| Compound | Symmetry | Case | experiment | Functional | Remark | Result |
|---|---|---|---|---|---|---|
| ordered Ga₀.₈Al₀.₂P | Cm, monoclinic | under biaxial strain of +1% in the (001) plane | - | HSE06@PBE | - | calculated minimum vertical band gap 2.482 eV |
| Si3As4 | P31c | - | - | DFT (PBEsol) | - | calculated minimum vertical band gap 0.255 eV |
| zirconium ditelluride | - | 2D slab | - | DFT (PBEsol) | - | work function 4.92 eV |
| InGa2AlO6 | R3 | - | - | HSE06@PBE | - | calculated minimum vertical band gap 4.468 eV |
| NbWTe4 | - | sheet, +2% biaxial strain in its plane | - | DFT (r2SCAN) | without LO-TO splitting | highest phonon wavenumber at q = 0 (without LO–TO splitting) 250 1/cm |
| Li₂PTaO₆ | R3, rhombohedral | - | - | MACE-MPA-0+D3(BJ) (machine-learned potential) | without LO-TO splitting | highest phonon wavenumber at q = 0 (without LO–TO splitting) 828 1/cm |
| AgHgO | P4/mmm, tetragonal | - | - | DFT (PBEsol) | without LO-TO splitting | highest phonon wavenumber at q = 0 (without LO–TO splitting) 449 1/cm |
| Hf₄CN₃ | R3̄m, rhombohedral | - | - | DFT (PBE) | - | D(E) averaged from about 0.2 eV below to about 0.2 eV above EF 0.274 states/eV per atom |
| palladium diarsenide | C2/c, monoclinic | - | - | PET-OMat-S (machine-learned potential) | without LO-TO splitting | highest phonon wavenumber at q = 0 (without LO–TO splitting) 249 1/cm |
| AuGaAl | F4̄3m, cubic | under biaxial strain of +1.5% in the (001) plane | - | DFT (PBE) | - | calculated bandgap 0.00 eV |
| tantalum(V) oxide | Cmmm, orthorhombic | uniaxial [010] strain of -2% | unstrained Ta2O5 (phase not stated): band gap 3.9 eV | DFT (PBEsol) | - | calculated bandgap 2.05 eV |
| HfV | P6̄m2, hexagonal | - | - | DFT (PBE) | without LO-TO splitting | highest phonon wavenumber at q = 0 (without LO–TO splitting) 198 1/cm |
| NbWS2Se2 | - | sheet | - | GFN1-xTB (tight binding) | - | D(E) averaged from about 0.2 eV below to about 0.2 eV above EF 0.743 states/eV per atom |
| SnMgSe2 | P4mm | at 4 GPa | - | DFT (PBE) | doubtful | D(E) averaged from about 0.4 eV below to about 0.4 eV above EF 0.178 states/eV per atom |
| ordered MoS₁.₅Se₀.₅ | - | 2D slab, uniaxial Δa/a0 = -0.75%, with a the shortest lattice vector | - | DFT (PBE) | doubtful | directional harmonic mean hole mass ⟨1/mh*⟩⁻¹ 0.605 m_e |
| Ni2InSb | P4/mmm | - | - | PET-OMat-S (machine-learned potential) | - | formation energy per atom 0.04 eV/atom |